{"compound": "Sc2Ge2Te5", "space_group": "P-3m1", "system": "-0.75% biaxial strain in the (0001) plane", "method": "rev-vdW-DF2", "εzz (z normal to the (0001) plane) [%]": 0.510}
{"compound": "CaGa2P2", "space_group": "No. 194", "system": "biaxial ε∥ = +1.6%, (0001) plane", "method": "DFT-PBE", "εzz (z normal to the (0001) plane) [%]": -0.800}
{"compound": "Ga4S3Se", "space_group": "No. 156", "system": "biaxial ε∥ = +1%, (0001) plane", "method": "PBE+D3(BJ)", "εzz (z normal to the (0001) plane) [%]": -0.487}
{"compound": "indium mononitride (InN)", "system": "biaxial ε∥ = +3%, (0001) plane", "method": "DFT-PBEsol", "εzz (z normal to the (0001) plane) [%]": -2.501}